DFT results

ScNi2 in Fd-3m / DFT-r2SCAN / shear modulus: 67.3 GPa / modulus of elasticity: 177 GPa / Poisson ratio: 0.31 / calculated density: 6.71 g/cm^3 / bulk modulus: 156 GPa / universal anisotropy index A^U: 0.35
Mn6O5F7 in C2, monoclinic / r²SCAN+U / C44: 46.8 GPa / C55: 56.8 GPa / C66: 39.7 GPa / C15: 6.1 GPa / C25: 47.7 GPa / C35: 27.8 GPa